{"formula": "RhBe₂(001) surface", "sg": "I4/mmm", "xc": "r2SCAN", "surface energy γ [J m-2]": 1.36}
{"formula": "LiGaAlSiSb(011̄8) surface", "sg": "R3m", "xc": "r2SCAN", "surface energy γ [J m-2]": 0.73}
{"formula": "ScBr₃(101̄0) surface", "sg": "P6₃/mcm", "xc": "r2SCAN+rVV10", "surface energy γ [J m-2]": 0.10}
{"formula": "TlNdO₃(112̄0) surface", "sg": "R3̄", "xc": "r2SCAN+rVV10", "remark": "perhaps lowered by a distortion", "surface energy γ [J m-2]": 1.03}